Calculations on a 4H-zinc sulfide(11-20) slab (9.6 Å thick film) with RPBE yield an EA of 3.20 eV. In the lab, ZnS (phase not stated) shows an electron affinity of 3.8 eV.
Calculations on a GeO4Si(100) slab (space group #4) (4.3 Å thick film) with r²SCAN yield an EA of 3.74 eV.
With LDA, we obtain for a sheet of S2Se4Sn3 (space group #8) (2 monolayers) (remark: doubtful) an EA of 5.29 eV.
With HSE03, we obtain for a MgO2Zn(11-20) slab (space group #156) (9.8 Å thick film) an EA of 3.23 eV.
Calculations on a rutile tin dioxide(100) slab (11.9 Å thick film) with RPBE yield an EA of 6.84 eV. In the lab, SnO2 (P42/mnm) shows an electron affinity of 4.45 eV.
Calculations on an antifluorite lithium sulfide(110) slab (space group #225) (10.1 Å thick film) with PBE yield an EA of 1.96 eV.
With HSE06, we obtain for a chalcopyrite copper gallium diselenide(110) slab (3.9 Å thick film) an EA of 3.36 eV. In the lab, CuGaSe2 (I-42d) shows an electron affinity of 4 eV.
With HSE06+D3(BJ), we obtain for an AlLi2O4V(100) slab (space group #59) (10.1 Å thick film) an EA of 1.40 eV.
With PBE+D3(BJ), we obtain for the (001) surface of KAgSiO3 (space group C2/c) (10.0 Å film) an EA of 1.73 eV.
With HSE06, we obtain for a sheet of BiSbSeTe2 (space group R3m) (2 layers) (remark: doubtful) an EA of 4.60 eV.
Calculations on a M'-lutetium tantalate(010) slab (space group #13) (10.8 Å thick film) with PBEsol yield an EA of 3.65 eV.
With r²SCAN, we obtain for the (11-20) surface of Ge3Si (space group R3m) (4.0 Å film, hydrogen-capped) an EA of 2.71 eV.